First-principles data

HSE06 hybrid DFT predicts that MgY2O4 (Fd-3m) has a theoretical smallest direct gap of 5.439 eV.

TM gives Hg4SSeTe2 (#156) a volume of 31.1 Å³/atom.

DFT-LDA gives Ti6W3Ni2Pd (Immm) (remark: doubtful: it includes the strain energy of another functional's geometry) an energy of mixing from Ti2WNi and Ti2WPd in the Fm-3m structure of 2.216 meV/atom.

MACE-MPA-0 (machine-learned potential) predicts that Zr6HfAl (#187) has a bulk modulus of 101 GPa.

DFT (PBEsol) gives CuNi4AlP (#123) a volume of 11.3 Å³/atom.

optB86b-vdW gives SnGe4S2Te3 (#8) a theoretical smallest direct gap of 0.468 eV.

SCAN0 gives AlBN2 (#160) (under 1.5 GPa pressure) a theoretical smallest direct gap of 6.515 eV.

mBJ predicts that KGeF3 (#11) (remark: doubtful) has a hole mass (harmonic mean over directions) of 3.073 m_e.

HSE12s predicts that TaNbSi2C4 (#156) (-4.5% (10-10) biaxial strain) has an energy relative to the unstrained cell of 76.55 meV/atom and a mean in-plane stress, positive in tension of -23.64 GPa.

r2SCAN meta-GGA predicts that V3Mo5 (#123) has a lattice constant a of 3.083 Å, a lattice constant c of 12.32 Å, a density of 8.968 g/cm³, a mean distance to the nearest neighbour of 2.664 Å, a shortest distance from Mo to its first shell of neighbours of 2.655 Å and a longest distance from Mo to its first shell of neighbours of 2.683 Å.

MACE-MPA-0 (machine-learned potential) gives CaSn3O4 (P-62c) a lowest optical phonon at the zone centre (negative if imaginary) of -200.2 cm⁻¹.

r2SCAN meta-GGA gives Cs2LiTlCl6 (#225) (+0.5% (001) biaxial strain) an energy relative to the unstrained cell of 0.155 meV/atom and a mean in-plane stress, positive in tension of 0.171 GPa.

rev-vdW-DF2 predicts that cinnabar (HgS) (#154) (-4.5% (10-10) biaxial strain) has an energy relative to the unstrained cell of 15.11 meV/atom and a mean in-plane stress, positive in tension of -2.357 GPa.

In experiments on unstrained Ti2Rh (phase not stated), the band gap is 0 eV (a metal, no gap). SCAN+rVV10 predicts that Ti2Rh (#139) (-0.5% (100) biaxial strain) has a theoretical band gap of 0.00 eV.

PET-MAD-S 1.6 (machine-learned potential) gives Na2SnGeCl6 (R3) a shear modulus (Hill average) of 3.89 GPa, a Young's modulus (Hill average) of 9.87 GPa, an elastic constant C11 of 14.75 GPa, an elastic constant C12 of 7.11 GPa, an elastic constant C13 of 4.12 GPa and an elastic constant C33 of 8.16 GPa.

r2SCAN meta-GGA gives TiV (#74) a density of 5.387 g/cm³ and a mean distance to the nearest neighbour of 2.545 Å.